formula; space group; theory; mean plasma frequency [eV]
hexagonal LaHg2; P6/mmm; r2SCAN, from the Fermi surface; 4.76